Simulation summary

Formula, Space group, System, Method, Remark, Result
AgPb2IrO6, R3, 193Ir Mössbauer spectrum, r²SCAN, -, quadrupole splitting (Ir) -0.59 mm/s; field gradient Vzz (Ir) -3.85 ×10²¹ V/m²; field gradient's asymmetry (Ir) 0.00
CrSb2 (chromium diantimonide), P-1, -, r²SCAN, -, plasma frequency 1.06 eV; rms Fermi velocity 2.72 ×10⁵ m/s; resistivity times mean free path 132 ×10⁻¹⁶ Ω m²; lowest plasma frequency 0.80 eV; highest plasma frequency 1.30 eV; resistivity times mean free path along best axis 95.5 ×10⁻¹⁶ Ω m²
Ba3IrO6, Fm-3m, -, r2SCAN+SOC, -, magnetic anisotropy constant 1.54 MJ/m³; magnetic anisotropy energy 1.6 meV per magnetic atom
a-La18.18Si18.18O63.64, -, "interstitial Cu atom (Cu_{i}), ⟨…⟩ over sites", HSE, this method failed its lab check; a learned potential made the glass; only 1 of 6 sites gave a value, effective correlation energy U (charge +2) 2.28 eV
bulk Janus 2H-molybdenum sulfide selenide, -, -, HSE06+SOC, -, undoped conductivity over relaxation time (600 K) 1.9e-05 ×10¹⁸ per Ω m s
Hf4Co, I4/m, -, r2SCAN+SOC, -, "orbital moments (spins along [1 0.89 0], Hf) -0.003 μB; orbital moments (spins along [1 0.89 0], Co) 0.072 μB"
cubic Rb2Te(110)/cubic Y3Al5O12(110) stack, -, -, r2SCAN+rVV10, -, work of separation 0.77 J/m²; interface dipole -0.85 eV
Ti6O11(OH)2 (hydrogen hexatitanate), C2/m, temperature: 300 K, r²SCAN, -, heat capacity weighted anharmonic linewidth percent of frequency 2.9
La6Mg2CoIr, I4/m, -, r²SCAN, -, universal anisotropy index 1.6
InSnBi, F-43m, -, r2SCAN+rVV10, -, states at Fermi level with spin-orbit coupling 0.37 per eV per atom
AcIrF7, P2_1, iridium-193 Mössbauer spectra, r²SCAN, -, quadrupole splitting (Ir) -6.82 mm/s; field gradient Vzz (Ir) -44.2 ×10²¹ V/m²; field gradient's asymmetry (Ir) 0.01
Pd(001)/β-NaFeO2-type LiGaO2(100) interface, -, -, r2SCAN+rVV10 with HSE06 band edges, -, electron barrier 2.27 eV
Cs2Li2US4, C2/m, -, r2SCAN+rVV10, -, field gradient Vzz (Cs) -7.79 ×10²¹ V/m²; field gradient's asymmetry (Cs) 0.03; quadrupole coupling size (Cs) 0.646 MHz; highest NQR line (Cs) 0.138 MHz; field gradient Vzz (Li) 0.055 ×10²¹ V/m²; field gradient's asymmetry (Li) 0.94
Nb3MoMn2, P4/mmm, -, r2SCAN+SOC, -, "orbital moments (spins along c, Mn) 0.011 μB; orbital moments (spins along a, Mn) 0.011 μB"
CuBSeS, I2_12_12_1, -, r²SCAN, -, hole polaron mass 0.86 m_e
Rb3V5O14, P31m, temperature: 300 K, r²SCAN, -, frequency below which heat is carried (50%) 72 cm-1
tetragonal AlInAs2(001) [zincblende (100)]/hexagonal Li3N(10-10) stack, -, -, r2SCAN+rVV10, -, work of separation 1.71 J/m²; shortest distance across 1.80 Å; interface dipole 2.02 eV
LiCa3PtO6, R-3c, -, HSE, -, sizes of the largest moments within atomic spheres (Pt) 0.43 μB; sizes of the largest moments within atomic spheres (O) 0.12 μB
Co5Al, C2/m, -, r2SCAN+SOC, -, "orbital moments (spins along [−0.05 0 1], Al) -0.001 μB"
BaSi2O5, Pnma, "La on Ba's site, in the growth that favours it most", r2SCAN with HSE06 band edges, further charges may be stable, formation energy with Fermi level at valence band top (charge +1) -3.83 eV
WO(P2O7), C2/m, -, r2SCAN+rVV10, -, rms displacement along one axis at 298 K (W) 0.066 Å; rms displacement along one axis at 298 K (P) 0.072 Å; rms displacement along one axis at 298 K (O) 0.101 Å
SnTa2O6, C2/c, W atom occupying a Ta lattice site (W_{Ta}), r2SCAN with HSE06 band edges, -, transition level above valence band (+1/0) 2.02 eV; transition level below conduction band (+1/0) 1.02 eV; transition level above valence band (0/-1) 2.27 eV; transition level below conduction band (0/-1) 0.76 eV
Rb2CrMoN4, R3, -, r2SCAN+SOC, -, magnetic anisotropy constant -0.0010 MJ/m³; magnetic anisotropy energy -0.0008 meV per magnetic atom
Sr2BiGaS5, Cmc2_1, -, r2SCAN+rVV10, -, "rms displacement at 298 K (Ga, a) 0.090 Å; rms displacement at 298 K (Ga, b) 0.099 Å; rms displacement at 298 K (Ga, c) 0.101 Å; rms displacement at 298 K (S, a) 0.094 Å; rms displacement at 298 K (S, b) 0.107 Å; rms displacement at 298 K (S, c) 0.105 Å"